Simulation summary

Within PBEsol+SOC, NiPd2 (space group I4/mmm) (in the ferromagnetic phase) is found to have a density of states within about 0.4 eV of the Fermi level of 1.462 states/eV per atom, a largest spin moment on one atom of 0.846 μB and a largest orbital moment on one atom, in size of 0.081 μB.